Q: What does r2SCAN+rVV10 give for the reaction O-H* + Mo(cht)(CO)3 → O-Mo(CO)3(cht·H)* (Mo(cht)(CO)3 = tricarbonyl(cycloheptatriene)molybdenum) on Cu2O(100) with a bridging OH density of 5.6 nm⁻², as a model of the native oxide on Cu (cell footprint 1.43 nm²)?
A: The H-C distance at the transition state (a bond that the reaction forms) is 1.31 Å, the Mo-O distance at the transition state (a bond that the reaction forms) is 2.20 Å, the O-H distance at the transition state (a bond that the reaction breaks) is 1.29 Å and the lower bound on the transition state's imaginary frequency is 1030 cm-1.

Q: What does r2SCAN+rVV10 give for the reaction PH3(g) + CH3* → PH2* + CH4(g) (exchange with a surface group; the molecule's H atom bonds to the surface group's C atom, and the rest of the molecule stays on the surface) at a surface Ga atom on otherwise clean GaAs(001)-c(4×4)α (a neighbouring As bears H, the dimer is the middle one of its block, 1.28 nm² cell)?
A: The H-C distance at the transition state (a bond that the reaction forms) is 1.35 Å, the P-H distance at the transition state (a bond that the reaction breaks) is 1.86 Å, the Ga-C distance at the transition state (a bond that the reaction breaks) is 2.21 Å and the lower bound on the transition state's imaginary frequency is 1141 cm-1.

Task: estimate the r2SCAN+rVV10 result for the reaction O-H* + Mo(MeCp)(CO)2(NO) → O-Mo(CO)2(NO)* + MeCpH (Mo(MeCp)(CO)2(NO) = dicarbonyl(methylcyclopentadienyl)(nitrosyl)molybdenum) on hydroxylated m-ZrO2(-111) with 4.5 bridging OH/nm² (cell footprint 1.33 nm²).
Answer: H-C distance at the transition state (a bond that the reaction forms) 1.26 Å, Mo-O distance at the transition state (a bond that the reaction forms) 2.04 Å, O-H distance at the transition state (a bond that the reaction breaks) 1.40 Å, Mo-C distance at the transition state (a bond that the reaction breaks, shortest of 5) 2.53 Å, Mo-C distance at the transition state (a bond that the reaction breaks, longest of 5) 3.19 Å and lower bound on the transition state's imaginary frequency 752 cm-1

Task: estimate the r2SCAN+rVV10 result for the reaction Si-H* + InMe3 → Si-InMe2* + CH4 (ligand exchange on a hydrogen-ended surface) on H-terminated Si(100)-(2×1) with one H per dimer atom (cell cross-section 1.18 nm² parallel to the surface).
Answer: H-C distance at the transition state (a bond that the reaction forms) 1.60 Å, In-Si distance at the transition state (a bond that the reaction forms) 2.95 Å, Si-H distance at the transition state (a bond that the reaction breaks) 1.82 Å, In-C distance at the transition state (a bond that the reaction breaks) 2.40 Å and lower bound on the transition state's imaginary frequency 1179 cm-1

Task: estimate the r2SCAN+rVV10 result for the reaction O-H* + InCp → O-In* + CpH (InCp = (cyclopentadienyl)indium) on amorphous SiO2 with 4.1 OH per nm² (1.45 nm² cell) (remark: one patch of a glass that a learned potential made; the slab has a lower form).
Answer: H-C distance at the transition state (a bond that the reaction forms) 1.42 Å, In-O distance at the transition state (a bond that the reaction forms) 2.41 Å, O-H distance at the transition state (a bond that the reaction breaks) 1.21 Å, In-C distance at the transition state (a bond that the reaction breaks, shortest of 5) 2.68 Å, In-C distance at the transition state (a bond that the reaction breaks, longest of 5) 3.46 Å and lower bound on the transition state's imaginary frequency 928 cm-1

Task: estimate the r2SCAN+rVV10 result for the reaction C5H14NSi* + NH3 → SiMe3(NMe2) + NH2* at a full inhibitor layer of (dimethylamino)trimethylsilane (bound by SiMe3(NMe2) → SiC5H14N* + ½ H2; 2.0 per nm²) on bare W(110) surface (cell footprint 1.48 nm²).
Answer: H-C distance at the transition state (a bond that the reaction forms) 1.43 Å, N-H distance at the transition state (a bond that the reaction breaks) 1.37 Å, C-W distance at the transition state (a bond that the reaction breaks, shorter of two) 2.48 Å, C-W distance at the transition state (a bond that the reaction breaks, longer of two) 2.68 Å, N-W distance at the transition state (a bond that the reaction breaks) 2.50 Å and lower bound on the transition state's imaginary frequency 1243 cm-1

Q: What does r2SCAN+rVV10 give for the reaction RuCp2 → C10H9Ru* + H* (dissociative adsorption) on Pt(111), with a quarter layer of O in fcc hollows (2×2) (cell cross-section 1.07 nm² parallel to the surface) (remark: its electronic state is in doubt; the saddle covers only a later part of the step)?
A: The H-C distance at the transition state (a bond that the reaction breaks) is 1.51 Å and the lower bound on the transition state's imaginary frequency is 356 cm-1.

Task: estimate the r2SCAN+rVV10 result for the reaction O-H* + AlEt3 → O-AlEt2* + C2H6 (first ligand exchange) on hydroxylated α-Al2O3(0001), with 15.3 bridging OH per nm² (1.37 nm² cell).
Answer: H-C distance at the transition state (a bond that the reaction forms) 1.51 Å, Al-O distance at the transition state (a bond that the reaction forms) 1.78 Å, O-H distance at the transition state (a bond that the reaction breaks) 1.13 Å, Al-C distance at the transition state (a bond that the reaction breaks) 2.16 Å and lower bound on the transition state's imaginary frequency 521 cm-1

Task: estimate the r2SCAN+rVV10 result for the reaction O-GaEt2* + H2O → O-GaEt(OH)* + C2H6 (co-reactant's ligand exchange; following O-H* + GaEt3 → O-GaEt2* + C2H6; the grafted Ga is bonded to two O of the surface) on amorphous InGaZnO4 with 6.9 OH per nm² (1.16 nm² cell) (remark: one patch of a glass that a learned potential made).
Answer: H-C distance at the transition state (a bond that the reaction forms) 1.33 Å, Ga-O distance at the transition state (a bond that the reaction forms) 3.05 Å, O-H distance at the transition state (a bond that the reaction breaks) 1.33 Å, Ga-C distance at the transition state (a bond that the reaction breaks) 2.25 Å and lower bound on the transition state's imaginary frequency 1011 cm-1

Task: estimate the r2SCAN+rVV10 result for the reaction O-H* + AlMe3 → O-AlMe2* + CH4 (AlMe3 = trimethylaluminium) on TiN(111) surface with a full O monolayer at bulk-continuation N sites, one in three O present as O-H (cell footprint 0.93 nm²).
Answer: H-C distance at the transition state (a bond that the reaction forms) 1.41 Å, Al-O distance at the transition state (a bond that the reaction forms) 1.85 Å, O-H distance at the transition state (a bond that the reaction breaks) 1.19 Å, Al-C distance at the transition state (a bond that the reaction breaks) 2.13 Å, lower bound on the transition state's imaginary frequency 931 cm-1 and zero-point correction to the transition-state energy (relative to the separated reactants) -0.02 eV

Task: estimate the r2SCAN+rVV10 result for the reaction N-AlMe2* + NH3 → N-AlMe(NH2)* + CH4 (co-reactant's ligand exchange; following N-H* + AlMe3 → N-AlMe2* + CH4; the grafted Al is bonded to one N and two NH2 of the surface) on β-Si3N4(0001) terminated with 6.0 NH2 and 6.0 NH groups per nm² (cell cross-section 1.50 nm² parallel to the surface).
Answer: H-C distance at the transition state (a bond that the reaction forms) 1.89 Å, Al-N distance at the transition state (a bond that the reaction forms) 2.03 Å, N-H distance at the transition state (a bond that the reaction breaks) 1.04 Å, Al-C distance at the transition state (a bond that the reaction breaks) 2.94 Å and lower bound on the transition state's imaginary frequency 223 cm-1

Q: What does r2SCAN+rVV10 give for the reaction H2(g) + Cl* → H* + HCl(g) (exchange with a surface group; the two bonds swap partners) at a surface C atom on otherwise H-passivated 4H-SiC(000-1) (H adsorbed on a neighbouring C atom, 0.98 nm² slab cell)?
A: The H-C distance at the transition state (a bond that the reaction forms) is 2.23 Å, the H-Cl distance at the transition state (a bond that the reaction forms) is 2.03 Å, the H-H distance at the transition state (a bond that the reaction breaks) is 0.79 Å, the C-Cl distance at the transition state (a bond that the reaction breaks) is 3.31 Å and the lower bound on the transition state's imaginary frequency is 738 cm-1.

Task: estimate the r2SCAN+rVV10 result for the reaction N-H* + Hf(MeCp)2Me2 → N-Hf(MeCp)2Me* + CH4 (with that N pulled off the surface in the product's settled form, so that the unit has no bond to the surface; Hf(MeCp)2Me2 = dimethylbis(methylcyclopentadienyl)hafnium) on AlN(0001) with 75% of the surface Al atoms bearing NH2 and 25% bearing NH3 (cell footprint 1.00 nm²) (remark: the polar slab has an unscreened field; the saddle covers only part of the step).
Answer: H-C distance at the transition state (a bond that the reaction forms) 1.23 Å, Hf-N distance at the transition state (a bond that the reaction forms) 4.01 Å, N-H distance at the transition state (a bond that the reaction breaks) 1.66 Å, Hf-C distance at the transition state (a bond that the reaction breaks) 2.42 Å, lower bound on the transition state's imaginary frequency 639 cm-1 and zero-point correction to the transition-state energy (relative to the separated reactants) -0.05 eV

Q: What does r2SCAN+rVV10 give for the reaction O-H* + Ru(EtCp)2 → O-Ru(EtCp)* + EtCpH (Ru(EtCp)2 = bis(ethylcyclopentadienyl)ruthenium) on amorphous TiO2 with 4.1 OH per nm² (1.46 nm² cell) (remark: one patch of a glass that a learned potential made)?
A: The H-C distance at the transition state (a bond that the reaction forms) is 1.11 Å, the Ru-O distance at the transition state (a bond that the reaction forms) is 2.92 Å, the O-H distance at the transition state (a bond that the reaction breaks) is 1.98 Å, the Ru-C distance at the transition state (a bond that the reaction breaks, shortest of 5) is 2.20 Å, the Ru-C distance at the transition state (a bond that the reaction breaks, longest of 5) is 2.41 Å and the lower bound on the transition state's imaginary frequency is 174 cm-1.

Q: What does r2SCAN+rVV10 give for the reaction O-H* + HfCpCl3 → O-HfCl3* + CpH (HfCpCl3 = trichloro(cyclopentadienyl)hafnium) on amorphous HfO2 with 6.7 OH/nm² (cell footprint 1.19 nm²) (remark: one patch of a glass that a learned potential made)?
A: The H-C distance at the transition state (a bond that the reaction forms) is 1.31 Å, the Hf-O distance at the transition state (a bond that the reaction forms) is 1.98 Å, the O-H distance at the transition state (a bond that the reaction breaks) is 1.35 Å, the Hf-C distance at the transition state (a bond that the reaction breaks, shortest of 5) is 2.64 Å, the Hf-C distance at the transition state (a bond that the reaction breaks, longest of 5) is 3.49 Å and the lower bound on the transition state's imaginary frequency is 964 cm-1.

Task: estimate the r2SCAN+rVV10 result for the reaction Ru(EtCp)2 → C14H17Ru* + H* (dissociative adsorption) on Ru(0001), with a quarter layer of O in hcp hollows (2×2) (1.01 nm² cell).
Answer: H-C distance at the transition state (a bond that the reaction breaks) 1.65 Å and lower bound on the transition state's imaginary frequency 842 cm-1

Task: estimate the r2SCAN+rVV10 result for the reaction O-ZnEt* + H2O → O-Zn(OH)* + C2H6 (co-reactant's ligand exchange; following O-H* + ZnEt2 → O-ZnEt* + C2H6; the grafted Zn is bonded to one O and one OH of the surface) on hydroxylated cubic bixbyite In2O3(111) with 3.4 bridging OH groups per nm² (cell cross-section 1.78 nm² parallel to the surface).
Answer: H-C distance at the transition state (a bond that the reaction forms) 1.35 Å, Zn-O distance at the transition state (a bond that the reaction forms) 2.55 Å, O-H distance at the transition state (a bond that the reaction breaks) 1.34 Å, Zn-C distance at the transition state (a bond that the reaction breaks) 2.09 Å and lower bound on the transition state's imaginary frequency 1097 cm-1

Q: What does r2SCAN+rVV10 give for the reaction O-H* + HfCp(OMe)3 → O-Hf(OMe)3* + CpH (HfCp(OMe)3 = (cyclopentadienyl)trimethoxohafnium) on amorphous Ta2O5 with 4.7 OH/nm² (cell footprint 1.27 nm²) (remark: one patch of a glass that a learned potential made; the slab has a lower form)?
A: The H-C distance at the transition state (a bond that the reaction forms) is 1.31 Å, the Hf-O distance at the transition state (a bond that the reaction forms) is 2.08 Å, the O-H distance at the transition state (a bond that the reaction breaks) is 1.35 Å and the lower bound on the transition state's imaginary frequency is 901 cm-1.